Computed values

hybrid DFT (HSE06) run on SrIn2Se4 (No. 70), (011)-oriented surface, terminated by 4 Se, with In, In and 2 Sr beneath, from the bulk band edges finished: E_vac − E_CBM = 3.99 eV
hybrid DFT (HSE06) run on Cu3VO4 (No. 121), (001)-oriented surface, terminated by a half-occupied layer of Cu, with 2 O beneath, from the bulk band edges finished: E_vac − E_CBM = 3.20 eV
DFT (r2SCAN) run on Sr4RhO6 (No. 167), (10-11)-oriented surface, Sr-terminated, with 2 O beneath, from the bulk band edges finished: E_vac − E_CBM = 3.08 eV
DFT (r2SCAN) run on KCrP2S7 (No. 5), (10-1)-oriented surface, S-terminated, with S, P, S, KCrS3, S and P beneath, from the bulk band edges finished: E_vac − E_CBM = 3.93 eV
DFT (r2SCAN) run on Y2Ag3BiS6 (No. 12), (100)-oriented surface, AgBiS2-terminated, with YAgS2 beneath, from the bulk band edges finished: E_vac − E_CBM = 3.55 eV
DFT (r2SCAN) run on Th3N4 (R-3m), (10-11) surface, ending in N over Th, from the bulk band edges finished: E_vac − E_CBM = 0.95 eV
hybrid DFT (HSE06) run on MgGaVO4 (No. 74), (101)-oriented surface, terminated by a half-occupied layer of O, with Ga beneath, from the bulk band edges finished: E_vac − E_CBM = 3.83 eV
hybrid DFT (HSE06) run on gamma-CoV2O6, (110)-oriented surface, O-terminated, with a half-occupied layer of O, O, V and V2O2 beneath, from the bulk band edges finished: E_vac − E_CBM = 5.84 eV
hybrid DFT (HSE06) run on BaNb2O6 (C2221), (010) surface, ending in 4 O over 2 O, from the bulk band edges finished: E_vac − E_CBM = 2.54 eV
hybrid DFT (HSE06) run on ordered Ba0.5Sr0.5Te0.5Se0.5 (No. 160), (10-14)-oriented surface, BaSe-terminated, with SrTe beneath, from the bulk band edges finished: E_vac − E_CBM = 2.30 eV
hybrid DFT (HSE06) run on Zn2V2O7 (P-1), (001) surface, ending in 2 O over Zn, from the bulk band edges finished: E_vac − E_CBM = 4.59 eV
hybrid DFT (HSE06) run on K2NiZr2F12·6H2O (No. 14), (001)-oriented surface, H-terminated, with 2 F beneath, from the bulk band edges finished: E_vac − E_CBM = 2.01 eV
DFT (r2SCAN) run on SbO(PO4) (No. 15), (001)-oriented surface, terminated by a half-occupied layer of Sb, with O beneath, from the bulk band edges finished: E_vac − E_CBM = 4.25 eV
r2SCAN+rVV10 run on Ag2Sn3Se4 (No. 12), (110)-oriented surface, terminated by a half-occupied layer of Sn, with Se beneath, from the bulk band edges finished: E_vac − E_CBM = 4.59 eV
DFT (r2SCAN) run on Ruddlesden-Popper SrLa2Al2O7, (101)-oriented surface, terminated by a half-occupied layer of Sr, with O beneath, from the bulk band edges finished: E_vac − E_CBM = 0.53 eV
r2SCAN+rVV10 run on ordered Mg0.5Cd0.5Te (No. 160), (11-20)-oriented surface, MgCdTe2-terminated, with MgCdTe2 beneath, from the bulk band edges finished: E_vac − E_CBM = 3.89 eV
hybrid DFT (HSE06) run on CaCN2 (No. 166), (10-14)-oriented surface, N-terminated, with CaC beneath, from the bulk band edges finished: E_vac − E_CBM = 1.40 eV
hybrid DFT (HSE06) run on Rb2SiAs2 (No. 72), (130)-oriented surface, Rb-terminated, with As and As beneath, from the bulk band edges finished: E_vac − E_CBM = 0.53 eV
DFT (r2SCAN) run on CuBS2 (No. 4), (001)-oriented surface, CuS-terminated, with B beneath, from the bulk band edges finished: E_vac − E_CBM = 4.13 eV
hybrid DFT (HSE06) run on CaSi2O5 (No. 2), (100)-oriented surface, O-terminated, with CaO beneath, from the bulk band edges finished: E_vac − E_CBM = 0.40 eV
hybrid DFT (HSE06) run on minium (Pb3O4), (110)-oriented surface, Pb-terminated, with O beneath, from the bulk band edges finished: E_vac − E_CBM = 3.25 eV
hybrid DFT (HSE06) run on La5Gd3O12 (P1), (01-1) surface, ending in LaO2 over LaGdO2 and O, from the bulk band edges finished: E_vac − E_CBM = 0.10 eV
hybrid DFT (HSE06) run on AgAlSeS (Cc), (110) surface, ending in Se over Al, from the bulk band edges finished: E_vac − E_CBM = 3.94 eV
DFT (r2SCAN) run on Ga2SbP (I-42d), (101) surface, ending in half a plane of Sb over Ga, from the bulk band edges finished: E_vac − E_CBM = 3.45 eV
r2SCAN+rVV10 run on rocksalt PbPo, (110)-oriented surface, terminated by a half-occupied layer of PbPo, with PbPo beneath, from the bulk band edges finished: E_vac − E_CBM = 4.10 eV
r2SCAN+rVV10 run on SnS2 (No. 166), (0001)-oriented surface, S-terminated, with Sn beneath, from the bulk band edges finished: E_vac − E_CBM = 5.28 eV; vs lab value: SnS2 (P-3m1): electron affinity = 4.2 eV
DFT (r2SCAN) run on SrErCuS3 (Cmcm), (011) surface, ending in Cu over S, from the bulk band edges (remark: 4f levels left out) finished: E_vac − E_CBM = 3.93 eV
DFT (r2SCAN) run on Rh2S3 (No. 60), (010)-oriented surface, S-terminated, with 2 S beneath, from the bulk band edges finished: E_vac − E_CBM = 5.39 eV
hybrid DFT (HSE06) run on ordered Sr0.5Ca0.5CO3 (No. 26), (010)-oriented surface, O-terminated, with 2 O beneath, from the bulk band edges finished: E_vac − E_CBM = 0.35 eV
hybrid DFT (HSE06) run on ZnMoTeO6 (No. 18), (013)-oriented surface, terminated by a half-occupied layer of O, with a half-occupied layer of Te, O (out of ZnO2), a half-occupied layer of O, Mo, O, O, a half-occupied layer of O, ZnO (out of ZnO2), a half-occupied layer of Te, ZnO2, a half-occupied layer of O and Mo beneath, from the bulk band edges finished: E_vac − E_CBM = 3.47 eV
hybrid DFT (HSE06) run on anglesite (PbSO4), (001)-oriented surface, O-terminated, with O and Pb beneath, from the bulk band edges finished: E_vac − E_CBM = 2.81 eV
hybrid DFT (HSE06) run on orthorhombic LaFeO3, (001)-oriented surface, terminated by 2 O, with O beneath, from the bulk band edges finished: E_vac − E_CBM = 2.64 eV